{"formula": "4H-silicon carbide", "case": "silicon on the carbon site paired with a carbon vacancy, 4H polytype, charge +1, spin 1/2, on the quasi-cubic site of C and the quasi-cubic site of C, about C1 symmetry, nucleus: Si with 3 C at 1.84 to 1.88 Å, with the most spin", "xc": "HSE06", "spin-up minus spin-down electron count in the atom's Voronoi cell [electrons]": 0.217, "N_s↑ − N_s↓ in the atom's PAW sphere [electrons]": 0.015, "local p-channel spin population (PAW-sphere projection) [electrons]": 0.070, "atomic d spin population ρ_d (PAW sphere) [electrons]": 0.006}
{"formula": "gaseous SnEt2", "xc": "ωB97M-V//PBE0-D3(BJ)", "spin multiplicity of the ground state": 1}
{"formula": "rock salt AlN with Zn on 8.33% of the cation sites and Ta on 4.17% of the cation sites", "case": "stress-free, one quasi-random Al42Zn4Ta2N48 cell", "xc": "r2SCAN+rVV10", "ECN of N": 5.9, "average bond distance of N to its bonded neighbors [Å]": 2.036}
{"formula": "a-HfO2 with an OH site density of 6.7 sites/nm²", "case": "(cyclopentadienyl)tris(dimethylamido)hafnium adsorbed on a full inhibitor layer of pivalic acid (bound by tBuCOOH + OH* → C5H9O2* + H2O; 3.3 per nm²), less one molecule per cell,, 1.19 nm² cell", "xc": "rev-vdW-DF2//r2SCAN+rVV10", "remark": "not checked against measurements; one patch of a glass that a learned potential made", "energy change on adsorption of the intact molecule (negative if bound) [eV]": -0.89}
{"formula": "bare Cu(111)", "case": "surface Cu atom (bonded to H and 9 Cu, and to Si of the adsorbate; 0.1 Å above the adsorbate-free surface's top heavy atom; one of 2 alike) beside intact adsorbed SiH3(NiPr2), coverage 1.14 per nm²", "xc": "r2SCAN ΔSCF on r2SCAN+rVV10 geometries", "remark": "its lab check passed, but had no case like this; at best metastable, as a reacted form is lower", "Cu 2p3/2 core-level binding energy relative to E_F (calibrated against one experimental peak) [eV]": 933.31, "binding energy offset of the copper 2p3/2 photoemission peak from the substrate's own peak [eV]": 0.51, "Cu 2p3/2 CLS in the initial-state approximation, relative to the substrate peak [eV]": 0.71, "Cu 2p3/2 final-state shift vs. the substrate line [eV]": -0.20}
{"formula": "gas-phase dissociative electron attachment e⁻ + Rh(NMe2)2 → Rh(NMe2) + NMe2⁻", "xc": "r2SCAN-D4//ωB97X-D3(BJ)", "remark": "not checked against measurements", "thermodynamic energy threshold E_thr at 0 K [eV]": 2.34}
{"formula": "alpha-tungsten", "case": "carbon in an interstitial position, in the lowest form on its migration path", "xc": "PBEsol", "remark": "this method missed its lab check", "trace of the relaxation volume tensor [Å^3]": 8.1}
{"formula": "free-standing 1T-HfSe2 monolayer with Cr at the Hf site", "xc": "HSE06", "remark": "the spin is unsure; may be a broken-symmetry spin state; a carrier spreads over the cell; such sites, shapes and spins missed their lab check", "μ_spin, net, at charge 0 [μ_B]": 2}
{"formula": "near-interfacial nitrogen vacancy in the Si4O5N2/Si(001) system", "case": "2.1 Å into the amorphous Si4O5N2 from interface 1, at a site bonded to 3 Si", "xc": "HSE06", "remark": "one site in one model; the defect moves or rebonds away from this site; includes a wider rearrangement of the stack; not converged with the cell's size; this method missed its lab check; includes rebonding", "charge transition level above the Si VBM for -1 → 0, at the fixed geometry of the initial charge state [eV]": 0.13, "reorganization energy in the final charge state, q = -1 → 0 [eV]": 0.82, "configuration coordinate displacement ΔQ for the 0/-1 transition [amu^½ Å]": 5.0}
{"formula": "gas-phase dissociative electron attachment e⁻ + Hf(OMe)4(AsH3) → Hf(OMe)3(AsH3)⁻ (rearranged) + OCH3", "xc": "r2SCAN-D4//ωB97X-D3(BJ)", "remark": "not checked against measurements", "thermodynamic energy threshold E_thr at 0 K [eV]": 4.15}
{"formula": "AlN with 41.7% cation-site Er doping in the layered-hexagonal (h-BN-type) phase, layers held planar", "case": "stress-free, one quasi-random Al28Er20N48 cell", "xc": "LDA", "remark": "the same calculation in HSE06 missed its lab check; 4f levels left out", "calculated band gap (counting any defect levels) [eV]": 1.25}
{"formula": "Y/Nb co-substituted HfO2 (monoclinic, P21/c) with cation fractions of 6.25% and 6.25%, respectively", "case": "clamped to the polar phase's (001) plane at 0% biaxial strain, in its own lowest orientation, one quasi-random Hf28Y2Nb2O64 cell", "xc": "r2SCAN+rVV10", "β [°]": 98.6, "crystal volume per cation-sublattice site [Å^3]": 34.20, "mean biaxial stress (tension positive) [GPa]": -0.7}
{"formula": "clean Si(001)-2×1, strained by −3.0% in its plane", "case": "neutral Ge atom on Si's site, 2.22 nm² cell", "xc": "RPBE//r2SCAN+rVV10", "remark": "r2SCAN+rVV10 missed its lab check", "E_seg, 9th → 6th layer (negative if favorable) [eV]": 0.00}
{"formula": "tetragonal P42/nmc HfO2 with Si substituting 12.5% of the cations", "case": "stress-free, one quasi-random Hf28Si4O64 cell", "xc": "HSE06 on r2SCAN+rVV10 geometries", "remark": "not checked against measurements; the tetragonal cell is distorted, and is tetragonal only on average", "calculated band gap (counting any defect levels) [eV]": 5.73}
{"formula": "Ru(C2H5)(CO)2* fragmentation step giving Ru(CO)2* + C2H5* on an Ru(10-15) slab", "xc": "rev-vdW-DF2", "remark": "this method puts whole depositions too far uphill", "surface reaction energy ΔE, each adsorbate in its own cell [eV]": -0.11}
{"formula": "substitutional F on the O site in amorphous In-Ga-O (In:Ga = 2:1)", "case": "at an O site originally bonded to In at 2.12 Å, In at 2.15 Å, In at 2.24 Å, In at 2.26 Å", "xc": "HSE06", "remark": "a learned potential made the glass; not checked against measurements; one site in one model", "incorporation energy of ½F2 into the O vacancy (initial charge 0, final charge +1, Fermi energy at the CBM, negative if exothermic) [eV]": -4.67, "incorporation energy of ½F2 into the O vacancy (initial charge +2, final charge +1, Fermi energy at the CBM, negative if exothermic) [eV]": -4.49}
{"formula": "gaseous WS⁺", "case": "cation of: tungsten monosulfide", "xc": "ωB97M-V//ωB97X-D3(BJ)", "ground-state multiplicity": 4}
{"formula": "interfacial diffusion of O along the Ti-terminated Cu(111)–TiN(111) coincidence boundary", "case": "matched at 4:3 surface cells, rotated by 30°, TiN strained by -2.4% and -2.4%", "xc": "RPBE", "remark": "the same calculation in r2SCAN missed its lab check; an idealized interface", "energy barrier for interstitial oxygen migration parallel to [-101] [eV]": 0.65, "energy barrier for interstitial oxygen migration parallel to [1-21] [eV]": 0.65}
{"formula": "Al2O3 (amorphous, 7.2 surface OH per nm²)", "case": "surface O atom (bonded to 2 H; accepting 2 H bonds from O, donating an H bond to O; 0.5 Å above the adsorbate-free surface's top heavy atom) beside reacted MeCHO (bonded to the surface, from which H2O came loose), coverage 0.90 per nm²", "xc": "r2SCAN+rVV10", "remark": "one small patch, and a learned potential made the glass; the surface is metastable, as it has a lower form; other products may be lower", "shortest O–H bond length [Å]": 0.96, "maximum bond distance r_max(O–H) [Å]": 1.00, "d_min(H···A) for H-bonds accepted from O [Å]": 1.77, "r(H···O) as hydrogen-bond donor [Å]": 1.66}
{"formula": "elementary step CH3NC(CH3)NCH2* → CH3NC(CH3)NCH* + H* at the Co/Si-terminated (100) surface of CoSi", "xc": "optB88-vdW//rev-vdW-DF2", "remark": "not checked against measurements", "surface reaction energy ΔE, each adsorbate in its own cell [eV]": 0.53}
{"formula": "reactant-complex minimum on the gas-phase potential energy surface for HfCl4 + Si(NH2)(OSiH3)3 → Hf(NHSi(OSiH3)3)Cl3 + HCl", "case": "singlet; second reactant: a molecular model of an amino group on oxide; surface modeled: silicon oxynitride", "xc": "PW6B95-D3(BJ)//ωB97X-D3(BJ)", "remark": "not checked against measurements", "enthalpy at 298 K with respect to the infinitely separated reactants [kJ mol⁻¹]": -129.5}
{"formula": "I adlayer on the Si-terminated Mo5Si3(110) surface", "case": "1.01 nm² cell", "xc": "harmonic free energies on RPBE//rev-vdW-DF2", "remark": "not checked against measurements; rough, and ignores reactions", "equilibrium surface coverage at 200 °C under 10 Pa of I2 [per nm²]": 6.0, "equilibrium surface coverage at 300 °C under 10 Pa of I2 [per nm²]": 5.0, "equilibrium surface coverage at 400 °C under 10 Pa of I2 [per nm²]": 3.0}
{"formula": "reaction Ta(N(CH3)2)* + H* → Ta* + HN(CH3)2* on Al-terminated Al3Ta(110)", "xc": "rev-vdW-DF2", "remark": "this method puts whole depositions too far uphill", "surface reaction energy ΔE, each adsorbate in its own cell [eV]": 0.38}
{"formula": "the aqueous cleavage of the Si-N bond of Si(NH2)F2-N(SiH3)2 (a cluster model of silicon nitride) by F⁻", "case": "3 further explicit waters, etchant at 1 mol/L, associative path", "xc": "DLPNO-CCSD(T)/CBS//B3LYP-D4 plus ωB97M-V/SMD solvation", "remark": "this method missed its lab check; probably overstates the barrier, as another protonated group would leave first; ωB97M-V's Si-N barriers are far below those from measured etch rates", "ΔG‡(25 °C, largest rise from reactants or any earlier minimum) [kJ mol⁻¹]": 76.4, "lg(k/s⁻¹) per bond from Eyring theory at 25 °C and c(etchant) = 1 mol/L": -0.6}
{"formula": "a-In–Ga–Zn–O with cation ratio In:Ga:Zn = 2:2:1", "case": "O atom (bonded to 1 In, 1 Ga and 2 Zn at 1.84 to 2.27 Å), defect-free, quenched sample 4", "xc": "r2SCAN", "remark": "such values missed their lab check; a learned potential made the glass", "¹⁷O quadrupolar coupling constant C_Q [MHz]": 2.10, "quadrupolar asymmetry parameter η_Q": 0.45}
{"formula": "the reaction Al(CH2CHCH2)I* → AlI* + CH2CHCH2* on Al/Ir-terminated IrAl(110)", "xc": "harmonic transition-state theory on RPBE//rev-vdW-DF2", "log10(k_f/s⁻¹) at 200 °C": 8.5, "log10(k_f/s⁻¹) at 300 °C": 9.2, "log10(k_f/s⁻¹) at 400 °C": 9.7, "base-10 logarithm of the per-site reverse rate constant in s⁻¹ at 300 °C and unit coverages": 4.7}
{"formula": "dissociation of adsorbed AlHCl2 into adsorbed AlHCl and Cl on Mo(110)", "xc": "RPBE//rev-vdW-DF2", "remark": "this method puts whole depositions too far uphill", "surface reaction energy ΔE, each adsorbate in its own cell [eV]": -0.79}
{"formula": "wurtzite gallium nitride", "sg": "P63mc", "case": "platinum incorporated on the gallium sublattice, charge 0, spin 3/2, about C3v symmetry, nucleus: Pt with 4 N at 2.09 to 2.10 Å, part of the defect and with the most spin", "xc": "PBEsol on HSE06 geometries", "remark": "transition-metal guests' couplings missed their lab check; the orbital term is left out, and may be large", "¹⁹⁵Pt dipolar hyperfine constant A_dip (A_∥ = A_iso + 2A_dip) [MHz]": 3.12}
{"formula": "pre-reaction complex of the gas-phase silylation AlF3 + SiHCl3 → Al(SiCl3)F2 + HF", "case": "singlet", "xc": "ωB97M-V//ωB97X-D3(BJ)", "remark": "not checked against measurements", "enthalpy at 298 K with respect to the infinitely separated reactants [kJ mol⁻¹]": -49.2}
{"formula": "P21/c monoclinic phase of HfO2 with Ge dopants occupying 18.8% of cation sites", "case": "stress-free, one quasi-random Hf26Ge6O64 cell", "xc": "PBEsol", "mean static dielectric constant at fixed strain": 18.6, "minimum principal static dielectric constant (clamped, constant strain)": 16.0, "intermediate principal static κ at fixed strain": 19.0, "largest eigenvalue of the static dielectric tensor at fixed strain": 20.9}
{"formula": "gas-phase dissociation SnMe2(OMe)⁻ → SnMe2⁻ + OCH3", "xc": "ωB97M-V//ωB97X-D3(BJ)", "remark": "not checked against measurements", "ΔE_diss(0 K) [eV]": 3.43}
{"formula": "near-interfacial V_O defect with one H atom added, a-HfO2 on a-In3GaZn2O8", "case": "0.1 Å into the amorphous HfO2 from interface 1", "xc": "r2SCAN", "remark": "one site in one model; a lower structure may be missing; the passivant doesn't stay bonded at the defect; includes a wider rearrangement of the stack; not checked against measurements", "hydrogen binding energy with respect to interstitial H 5.6 Å into amorphous HfO2 (positive = bound), Fermi level at the valence-band maximum of amorphous In3GaZn2O8 [eV]": 0.85, "hydrogen binding energy with respect to interstitial H 5.6 Å into amorphous HfO2 (positive = bound), Fermi level at the conduction-band minimum of amorphous In3GaZn2O8 [eV]": 0.85}